HSE06 predicts that interstitial Li near the interface of SiO2 on Si3N4 (3.2 Å into the amorphous SiO2 from interface 2, bonded to 3 O at charge +1) (remark: one site in one model; shallow levels aren't counted) has a stable charge q between the valence and conduction band edges of a-Si3N4 of 1 e.